Within PBEsol on HSE06 geometries, B on Al's site next to a vacancy of Al in wurtzite AlN (P63mc) (charge -1, spin 1, about C1 symmetry, nucleus: Al with 4 N at 1.87 to 1.93 Å, 4.72 Å from the atom with the most spin) is found to have a quadrupole coupling constant C$_{Q}$(²⁷Al) of 6.17 MHz and an integrated spin magnetization in the atom's Voronoi volume of 0.000 electrons.

Within DD-PBE0 on HSE06 geometries, Cl on O's site next to Zn on Al's site in alpha-Al2O3 (R-3c) (charge +1, spin 1/2, about C1 symmetry, nucleus: Al with 6 O at 1.85 to 1.96 Å, 1.96 Å from the atom with the most spin) is found to have a quadrupole coupling constant C$_{Q}$(²⁷Al) of 4.85 MHz and an integrated spin magnetization in the atom's Voronoi volume of -0.005 electrons.